Computed values

crystal & space group & system & theory & remark & result \\
\hline
In₂AlSr₃ & P4/mmm & - & PET-OMat-S (machine-learned potential) & - & lowest optical phonon at the zone centre (negative if imaginary) 57.71 cm⁻¹ \\
Hf3NbPd2 & P4mm & - & HSE & doubtful: it includes the strain energy of another functional's geometry & energy of formation -0.47 eV/atom \\
MgZr3 & I4/mmm & +1.5% biaxial strain in the (001) plane & HSE & doubtful: the average over energy may be far from the value at the Fermi level itself, and can even change the other way & density of states within about 0.2 eV of the Fermi level 0.578 states/eV per atom \\
β-LiAl & Fd-3m & - & HSE12 & doubtful: the k-mesh, or the interpolation on it, may be too coarse & density of states within about 0.2 eV of the Fermi level 0.100 states/eV per atom \\
MoHfGe & Pnma & uniaxial strain ε = +0.5% along [010] & SevenNet-l3i5 (machine-learned potential) & - & lowest optical phonon at the zone centre (negative if imaginary) 68.77 cm⁻¹ \\
Zn₅CdO₆ & P31m & - & PET-MAD-S 1.6+D3(BJ) (machine-learned potential) & - & volume 12.3 Å³/atom \\
Fe4Co2Al3Si3 & Imm2 & - & AM05 & doubtful: it includes the strain energy of another functional's geometry & energy of formation -0.66 eV/atom \\
V7Mo & I4/mmm & - & r²SCAN & - & volume 13.5 Å³/atom \\
Zr3WSSe7 & Pm & on the lattice of Mo3WSSe7 & LDA & - & computed band gap 0.00 eV \\
AgNbHf & P4/nmm & - & BLYP & - & density of states within about 0.2 eV of the Fermi level 0.845 states/eV per atom \\
Zn₄CdS₂Te₃ & R3m & - & GGA-PBEsol & without LO-TO splitting & top optical phonon 319 cm-1 \\
AlGaIn₂N₄ & P3m1 & same cell size and shape as Sc₂GaAlN₄ & r²SCAN & - & mean distance to the nearest neighbour 1.964 Å; mean distance from the In site to its 4 nearest neighbours 2.086 Å \\
Tl₃KCs₂I₆ & Cm & - & HSE & - & computed band gap 3.67 eV \\
Ga₂Al₂P₂AsSb & Pmm2 & - & LDA & without LO-TO splitting & top optical phonon 418 cm-1 \\
In₃RuFe₂ & P4/mmm & - & SevenNet-l3i5 (machine-learned potential) & - & lowest optical phonon at the zone centre (negative if imaginary) 65.18 cm⁻¹ \\
Co₂MoNb₃ & Fmm2 & - & PET-OMat-S (machine-learned potential) & - & shear modulus (Hill average) 64.99 GPa; Young's modulus (Hill average) 176.3 GPa; Poisson's ratio (Hill average) 0.357; longitudinal speed of sound in a polycrystal 5.713 km/s; transverse speed of sound in a polycrystal 2.697 km/s; elastic Debye temperature 364.3 K \\
BiPbAu & F-43m & - & RPA@r²SCAN & - & energy of formation 0.00 eV/atom \\
Sn₂Co & I4/mcm & uniaxial strain ε = +2.4% along [100] & GGA-PBEsol & without LO-TO splitting & top optical phonon 227 cm-1 \\
BiIn₂YSeS₃ & Pm & - & r²SCAN & - & mean distance from the In site to its 6 nearest neighbours 3.333 Å \\
Al₂GaScN₄ & Cmmm & - & PET-OMAD-S (machine-learned potential) & - & bulk modulus 246 GPa \\
Al₆CuBa & P4/mmm & - & PET-OMAD-S (machine-learned potential) & without LO-TO splitting & top optical phonon 378 cm-1 \\
Zn₃MgSe₃Te & P3m1 & biaxially strained by +1% in the (11-20) plane, cell otherwise fixed & TASK & - & computed band gap 1.85 eV \\
Ni₂MgAsP & Fmm2 & - & r²SCAN & - & density of states within about 0.4 eV of the Fermi level 0.438 states/eV per atom; highest zone-centre vibration of the computed cell 394.5 cm⁻¹ \\
PbNa₂GeSe₄ & Cm & - & r²SCAN & - & static permittivity 25.4 \\
orthorhombic AlAgO₂ & - & - & r²SCAN & - & lowest optical phonon at the zone centre (negative if imaginary) 48.99 cm⁻¹; mean electronic relative permittivity 3.854; long-wavelength refractive index (mean over directions) 1.963 \\
NaH₄WNS₄ & I-4 & - & rVV10 & - & mean electron mass 0.85 m_e \\
BiSbOS₂ & P4/nmm & - & LDA & without LO-TO splitting & top optical phonon 483 cm-1 \\
Hf₃Se₅Te & R3 & - & rVV10 & doubtful: the gap is so narrow that the bands may be inverted & mean electron mass 0.44 m_e \\
SnMgAg₂Cl₆ & R3 & - & PET-MAD-S 1.6 (machine-learned potential) & without LO-TO splitting & top optical phonon 255 cm-1 \\
VMoN & P3m1 & - & GGA-PBEsol & - & energy of formation -0.65 eV/atom \\
BaTiRuAs2 & I-4m2 & - & mBEEF & - & energy of formation -0.95 eV/atom \\
In₂SrBa₂P₄ & C2/m & - & PET-MAD-S 1.6 (machine-learned potential) & - & volume 28.2 Å³/atom \\